DFT results

Compound; Space group; System; Functional; Remark; Result
clean GaAs(110) surface; -; "surface Ga atom (bonded to 3 As, and to F of the adsorbate; 0.2 Å below the adsorbate-free surface's top heavy atom) beside reacted XeF2 (split into Xe (with no bond to the surface), F (on Ga) and F (on As)), surface coverage 0.74 nm⁻²"; PBEsol ΔSCF on r2SCAN+rVV10 geometries; "its lab check passed, but had no case like this; its calibration, in a metal, may not carry over; other products may be lower"; Ga 2p3/2 binding energy (referenced to the vacuum level of the adsorbate-free surface, calibrated to one measured line) 1121.61 eV
Cu; Fm-3m; magnesium as a solute on the (111) face, surface: vicinal (332) (unreconstructed), step: B (close-packed, triangular microfacet), terrace width: 11.7 Å, coverage: 1 Mg/7.6 Å of step, configuration: step-attached adatom; PBEsol; -; "Δz above the unrelaxed step-edge atoms 0.04 Å; lateral distance from the unrelaxed step edge (positive towards the lower terrace) 2.30 Å; minimum Mg-Cu distance 2.59 Å"
Li on W's site in amorphous W50Si20N30; -; mean over sites; r2SCAN; "not checked against measurements; a learned potential made the glass; other atoms move most in some hops; some hops end in hardly any well; only 2 sites gave a value; sites were chosen for an easy hop of the host's atom"; migration barrier into a neighboring W vacancy 0.56 eV
α-cristobalite SiO2(101) surface with 4.9 single silanol groups per nm²; -; "O atom (in CHFeO2; bonded to C and Fe; accepting an H bond from O; one of 2 alike) of the adsorbed product of the step O-Fe(C5H5)* + HCOOH → O-Fe(O2CH)* + CpH (earlier: FeCp2 binds at O-H and loses Cp as CpH), surface coverage 0.61 nm⁻²"; r2SCAN ΔSCF on r2SCAN+rVV10 geometries; "not checked against measurements; the product may have lower forms"; initial-state term of ΔEB(O 1s) relative to O attached to C in HCOOH gas 0.56 eV
3C-SiC; F-43m; Mg at the Si position (Mg_Si), 3C polytype, charge -1, spin 1/2, about C3v symmetry, nucleus: Si with 4 C at 1.82 to 1.90 Å, 3.78 Å from the atom with the most spin, mean of 6 alike; HSE06; the isotropic part lacks core polarization; "²⁹Si principal hyperfine coupling constant (smallest in magnitude) 2.16 MHz; middle principal silicon-29 HFC value by magnitude 2.77 MHz; ²⁹Si HF tensor principal value Aii (largest in magnitude) 2.87 MHz"
gas-phase dissociative electron attachment e⁻ + LaCl2(OtBu) → LaCl2 + OtBu⁻; -; -; ωB97M-V//ωB97X-D3(BJ); not checked against measurements; thermochemical onset at 0 K 3.39 eV
a shorted capacitor of wurtzite AlN (0001) between Pt(111) electrodes; -; 8 cation planes thick, fcc Pt strained to fit the film, abrupt single-domain model, with 2/3 N added for each outermost cation at its top interface, polarized away from the top interface, planes counted from the interface that the polarization points away from; r2SCAN+rVV10; "not checked against measurements; an electrode reconstructed"; "average Bader charge of the cations in cation plane 7 2.40 e; average Bader charge of the cations in cation plane 8 2.35 e"
cubic Y2O3; Ia-3; Zr-Ge pair (Zr_Y–Ge_Y), charge +1, spin 1/2, on the Y site with 6 O at a mean 2.28 Å and the Y site with 6 O at a mean 2.28 Å, about C1 symmetry, nucleus: O with 1 Zr at 2.00 Å and 2 Y at 2.21 to 2.30 Å, 3.04 Å from the atom with the most spin; r2SCAN on HSE06 geometries; "this charge is never the stable one; in a test radical the isotropic part was over 25% off the all-electron value"; "Fermi contact hyperfine coupling a_iso of ¹⁷O -32.6 MHz; electron–nuclear dipolar coupling constant T for ¹⁷O (A∥ = A_iso + 2T) -6.16 MHz"
Si2H6* dissociation into SiH3SiH2* and H* on Si-terminated TaSi2(10-12) with 15.7 preadsorbed F atoms per nm²; -; slab cell with a surface area of 1.53 nm²; rev-vdW-DF2; "this method missed its lab check on clean surfaces' barriers; the layer has a lower arrangement that the search missed; the surface itself rearranges; counts from the reactant's rearranged layer; the search may have missed a lower arrangement of the layer; may include a further rebuilding of the surface"; apparent activation barrier, referenced to the gas-phase reactant 0.40 eV
Cr_1 on Au(111); -; -; transition-state theory on r2SCAN+rVV10; "this method missed its lab check on barriers; only a scale, as the barrier is under 3 kT"; "single-path hopping rate in the most favourable direction at 25 °C 1.8e+11 s⁻¹; single-path hopping rate in the most favourable direction at 100 °C 2.9e+11 s⁻¹; single-path hopping rate in the most favourable direction at 250 °C 5.2e+11 s⁻¹; single-path hopping rate in the most favourable direction at 400 °C 7.2e+11 s⁻¹"
oxygen vacancy with H added, close to the interface between SiO2 and Si(001) (model 3); -; distance from interface 1 into the Si: 0.3 Å; HSE06; "one site in one model; shallow levels aren't counted"; "charge state of lowest formation energy with EF at the silicon valence band edge 1 e; stable defect charge at the n-type limit of the Si gap (EF = E_CBM) -1 e"
wurtzite AlN; P63mc; Be on Al's site next to Zr on Al's site, in its lowest form at each charge; HSE06; not checked against measurements; "defect relaxation volume in charge state -1 at EF = E_VBM 5.2 Å3; relaxation volume of the defect with charge -1, electron chemical potential at the CBM -1.8 Å3; slope of defect formation energy vs. (001) biaxial tensile strain, charge state -1, Fermi level at VBM -299 meV/%; strain derivative of the defect formation energy for uniaxial stress along [100] (tensile strain positive), charge state -1, EF at the VBM, minimum over defect orientations -120 meV/%; maximum strain derivative of the defect formation energy over orientations, uniaxial tension along [100], charge state -1, Fermi level at the VBM -80 meV/%"
zincite (ZnO); -; F-Ag pair (F_O–Ag_Zn), net charge 0 e; r2SCAN; such values missed their lab check; "oxygen 1s initial-state chemical shift in binding energy, referenced to the perfect lattice and averaged over the 2 atoms in the lower-valued of 2 distinct sets lying 2.8 Å from the centre of the defect -0.50 eV; O 1s BE shift vs. defect-free bulk in the initial-state approximation (single atom 2.8 Å from the defect centre, higher-valued of 2 environments at this distance) -0.42 eV; initial-state chemical shift of the oxygen 1s binding energy for one atom 3.1 Å from the centre of the defect, referenced to the perfect lattice 0.20 eV; initial-state chemical shift of the oxygen 1s binding energy for one atom 3.3 Å from the centre of the defect, referenced to the perfect lattice 0.21 eV; ΔEB(O 1s) relative to the perfect crystal (initial state, mean of 2 atoms 3.8 Å from the defect centre) 0.17 eV; initial-state chemical shift of the oxygen 1s binding energy for one atom 4.0 Å from the centre of the defect, referenced to the perfect lattice 0.13 eV"
amorphous In-Ga-Zn-O (In:Ga:Zn = 1:2:1); -; O atom (bonded to 1 In and 2 Ga at 1.86 to 2.19 Å), pristine structure from quench run 8; LAK on r2SCAN geometries; "such values missed their lab check; a learned potential made the glass"; oxygen-17 quadrupolar coupling C_Q 4.85 MHz
amorphous In-Ga-Zn oxide (In:Ga:Zn = 3:1:2); -; "O atom (bonded to 2 Ga and 1 Zn; 3.29 Å from the defect) at an O vacancy with one H 2.8 Å away (charge -1; as H on metal; the missing O was bonded to 1 In, 1 Ga and 2 Zn; the metals nearest to the vacant site are Ga at 1.5 Å, In at 1.8 Å, Zn at 2.7 Å, Zn at 2.9 Å and Zn at 3.0 Å)"; r2SCAN; "such values missed their lab check; a learned potential made the glass; it may ionize in a larger cell; metals trap two of the electrons, and in HSE06 such forms are almost never as stable as charge +1"; "oxygen-17 quadrupolar coupling C_Q 5.31 MHz; asymmetry parameter of the nuclear quadrupole interaction 0.37"
H-terminated diamond(111) with one H per top C atom; -; etch step (*C)3CH + I(g) → (*C)3C• + HI(g) (I• taking H), 0.88 nm² slab cell; HSE06-D3(BJ)//r2SCAN+rVV10 with a ωB97M-V cluster correction; "not checked against measurements; without the halogen atom's spin-orbit coupling"; ΔE (separated reactants → separated products) 1.28 eV